{"formula": "tetragonal In3GaTe4(100) surface", "sg": "I-42m", "case": "slab thickness = 4.1 Å", "xc": "DFT-r2SCAN", "ionization potential [eV]": 4.9}
{"formula": "trigonal Hg2SSe(11-20) surface", "sg": "P3m1", "case": "slab thickness = 6.4 Å", "xc": "DFT-PBEsol", "ionization potential [eV]": 5.7}
{"formula": "orthorhombic AgNO2", "sg": "Imm2", "case": "nanosheet, 2-layer slab", "xc": "PBE+D3(BJ)", "ionization potential [eV]": 6.5}
{"formula": "orthorhombic RbAuS(100) surface", "sg": "Cmcm", "case": "slab thickness = 16.5 Å", "xc": "DFT-HSE06", "ionization potential [eV]": 4.8}
{"formula": "delafossite CuInO2", "sg": "R-3m", "case": "(11-20) surface, 5.0 Å film", "xc": "DFT-PBE", "ionization potential [eV]": 4.7}
{"formula": "KAlMo2O8", "sg": "P-3m1", "case": "(10-10) surface, 9.7 Å film", "xc": "DFT-r2SCAN", "ionization potential [eV]": 6.5}
{"formula": "monoclinic MgCdZn2O4(010) surface", "sg": "Cm", "case": "slab thickness = 5.1 Å", "xc": "DFT-PBE", "ionization potential [eV]": 5.8}
{"formula": "monoclinic MoSSe", "sg": "Cm", "case": "nanosheet, 3-layer slab", "xc": "r2SCAN+rVV10", "remark": "doubtful", "ionization potential [eV]": 5.4}
{"formula": "monoclinic Ge2BiSbTe5(010) surface", "sg": "Cm", "case": "slab thickness = 6.1 Å", "xc": "DFT-r2SCAN", "ionization potential [eV]": 4.5}
{"formula": "trigonal InAlPAs(11-20) surface", "sg": "P3m1", "case": "slab thickness = 4.1 Å", "xc": "DFT-PBE", "ionization potential [eV]": 5.6}
{"formula": "PbSnSSe", "sg": "R3m", "case": "(11-20) surface, 12.6 Å film", "xc": "rVV10", "ionization potential [eV]": 4.8}
{"formula": "rhombohedral Ga5PAs4(11-20) surface", "sg": "R3m", "case": "slab thickness = 7.9 Å", "xc": "optB88-vdW", "ionization potential [eV]": 5.2}